Ag₈Cu [P-3m1] | DFT (PBEsol) | theoretical bandgap: 0.00 eV
Ba₇In₃O₂ [Cmmm] | hybrid DFT (HSE06) | theoretical bandgap: 0.00 eV
NaNCO [R3m] | hybrid DFT (HSE06) | theoretical bandgap: 5.88 eV
CdZrSi2O7 [C2], -4.5% uniaxial strain along [100], other dimensions held | hybrid DFT (HSE06) | theoretical bandgap: 5.69 eV